crystal	symmetry	case	method	valence band maximum below the vacuum level [eV]
(100) Cd3SeS2 surface	#44	4.2 Å film	r2SCAN+D3(BJ)	6.1
BiSbSeTe2	-	sheet	PBE	5.2